Compound  Symmetry  System  Functional  Remark  Energy of formation [eV/atom]
AgAu₂Sn  Pmm2, No. 25  -  LAK  doubtful: it includes the strain energy of another functional's geometry  0.1
NbNi₉Zn₂  P4/mmm, No. 123  -  PET-OMat-S (machine-learned potential)  -  -0.2
InGa₂AlS₆  R3, No. 146  -  DFT-PBEsol  -  -0.7
Na2Mn2AsP  P4mm  -  DFT-PBE  not the ground state  -0.4
Sc₂MnBiO₆  R3, No. 146  -  DFT-PBE  -  -2.4
SnPBr  P3m1, No. 156  -  PBE+D3(BJ)  -  -0.3
PbCdS₂  R-3m, No. 166  -  DFT-PBEsol  -  -0.5
Ni3ISn2N  R3m  -  MACE-MPA-0 (machine-learned potential)  -  0.0
Mn₃SeO₆  R-3, No. 148  -  TPSS  doubtful: it includes the strain energy of another functional's geometry  -1.2
HfZrN2  Fdd2  -  rSCAN  doubtful: it includes the strain energy of another functional's geometry  -2.0
SnGeTe2  -  sheet  MS2  doubtful: it includes the strain energy of another functional's geometry  -0.1
CrNbN₂  Imma, No. 74  -  PET-OMat-S (machine-learned potential)  -  -0.7